Calculated properties

We ran DFT (r2SCAN) on a fluorine-on-oxygen substitution (site 1 of 3) in RbScCr2O8 (C2/m, monoclinic) (1 in 24) and found that its total spin moment per cell is 1 Bohr magnetons and its maximum local spin moment is 0.784 Bohr magnetons.
We ran DFT (r2SCAN) on a neutral Ga vacancy (site 1 of 6) in InGa6P5As2 (R3m) (42-atom cell) (remark: doubtful: the moment doesn't fit the electron count, so bands are partly filled on this k-mesh) and found that its total spin moment per cell is 1.625 Bohr magnetons and its maximum local spin moment is 0.324 Bohr magnetons.